Simulation summary

r2SCAN+rVV10 predicts that ordered CdSe0.2S0.8 (#160) has a magnetization M of 0.00 Bohr magnetons per atom.
r2SCAN+rVV10 predicts that a (1-20)-oriented surface of ordered Sn0.9375Ge0.0625H4 (#1) has a surface formation energy of 0.09 J/m².
r2SCAN+U predicts that MgV2O5 (#59) has a theoretical minimum direct band gap of 1.92 eV.
r2SCAN meta-GGA gives a (010)-oriented surface of Ti5Te8 (#12) a surface formation energy of 0.39 J/m².